sapphire (Al$_{2}$O$_{3}$), C–C complex (C$_\text{O}$–C$_\text{O}$), charge +2, C1 symmetry, local vibrational mode: the only one, mainly a stretch of C-C by PBEsol at r2SCAN's lattice (remark: its lab check passed, but had no case like this) => harmonic wavenumber 1800 cm-1
an O vacancy in amorphous InGaZnO4 of low density (5.53 g/cm³), 168-atom sample no. 4 by r2SCAN + transition-state theory (remark: a learned potential made the glass; not checked against measurements; corrected for the glass's own relaxation) => log10 of the defect's diffusivity in cm²/s (charge +2, at 100 °C) -18.1, log10 of the defect's diffusivity in cm²/s (charge +2, at 200 °C) -14.4, log10 of the defect's diffusivity in cm²/s (charge +2, at 300 °C) -12.0, log10 of the defect's diffusivity in cm²/s (charge +2, at 400 °C) -10.3
gaseous HfCpH3, name: (cyclopentadienyl)trihydridohafnium by ωB97M-V//ωB97X-D3(BJ) => Hf 5d share of the extra electron's orbital in the relaxed anion 69 %, C 2p share of the extra electron's orbital in the relaxed anion 23 %, share of the extra electron's orbital in the relaxed anion that lies outside the free atoms' occupied shells 5 %, root-mean-square radius of the extra electron's orbital in the relaxed anion 1.9 Å
ZnS [F-43m], γ-line for a rigid shift of 1/2[1-10] on the (111) plane, on the shuffle plane, electron density n$_{e}$ = 2×10²⁰ /cm³ (free carriers) by LDA on r2SCAN geometries (remark: not checked against measurements) => unstable stacking fault energy (also relaxed sideways) 841 mJ/m²
AlN(0001) with 0.75 ML NH$_{2}$ and 0.25 ML NH$_{3}$ on the top-layer Al sites, etch step *Al + *NH2 + HF(g) + NH3(g) → *Al-F + NH3(g) + NH3(g) (HF turning NH2 into NH3, with NH3 as the proton's relay), 1.00 nm² surface cell by r2SCAN+rVV10 (remark: not checked against measurements; the polar slab has an unscreened field) => co-adsorption energy of both molecules before reaction (negative if bound) -1.15 eV, reaction energy (from the separated reactants to the separated products) -1.71 eV, reaction energy (from the separated reactants to the adsorbed products, before desorption) 0.18 eV
amorphous SiO2 with 4.1 OH per nm², C atom (in a molecule with no bond to the surface; bonded to H, 2 C and Ru; C-C 1.43 to 1.52 Å, C-Ru 2.18 Å; one of 4 alike) of intact adsorbed (benzene)(1,3-cyclohexadiene)ruthenium, coverage 0.69 per nm² by r2SCAN on r2SCAN+rVV10 geometries (remark: one small patch, and a learned potential made the glass; the surface is metastable, as it has a lower form) => Bader charge of C (ground state) -0.20 e, Bader charge of C (with the core hole, counting its charge) -1.16 e, adsorbate's gain of Bader electrons with the core hole (which overstates the charge transfer) 0.06, range of the initial-state C 1s shifts over the like atoms (highest less lowest) 0.35 eV
pristine m-HfO$_{2}$(-111), ordered monolayer of the thiol C7H8S (R-SH → RS* + H*, R = benzyl, H* on a surface anion), coverage 2.29 molecules nm⁻², 1 per surface cell by r2SCAN+rVV10 on rev-vdW-DF2 geometries (remark: not checked against measurements) => reaction energy per molecule (from the uncoated surface and the gas, negative if favourable) -2.28 eV
SnF$_{5}$(OH)²⁻ (aq), six-coordinate octahedral, total spin 0 by B3LYP-D4/C-PCM with no outer waters => shortest bond length from Sn to F 2.016 Å, longest bond length from Sn to F 2.024 Å, bond length from Sn to hydroxide 2.031 Å
splitting of CH$_{2}$CH(CH$_{2}$)O* into co-products CH$_{2}$CHO* and CH$_{2}$* on the (110) face of molybdenum by rev-vdW-DF2 (remark: not checked against measurements) => reaction energy (each species adsorbed separately) -0.36 eV
P42/nmc tetragonal HfO$_{2}$, In on 6.25% of cation sites, compensating O vacancies on 1.56% of O sites, coherent with the (001) plane of the polar phase at -2% biaxial strain, in its own most stable orientation, one SQS supercell (Hf$_{30}$In$_{2}$O$_{63}$) by PBEsol (remark: not checked against measurements; the tetragonal cell is distorted, and is tetragonal only on average) => calculated band gap (counting any defect levels) 3.58 eV
aqueous cleavage of the Si-O bond of Si(OH)3-OSiH3 (a cluster model of SiO2) by water (helped by acetic acid), 3 added explicit waters, c(etchant) = 1 mol/L, along the associative path by ωB97M-V/SMD//B3LYP-D4 (remark: this method missed its lab check; the change with temperature is unreliable) => Gibbs energy barrier at 80 °C (largest rise from the reactants or any minimum reached first) 91.1 kJ/mol, log10 of the Eyring rate per bond in s⁻¹ (80 °C, 1 mol/L of etchant) -0.6
isolated neutral B–Na atom pair, lowest-energy state found, with respect to the isolated atoms by scalar-relativistic Hartree-Fock (remark: not checked against measurements) => interaction energy (2 Å apart) 0.452 eV, interaction energy (2.2 Å apart) -0.102 eV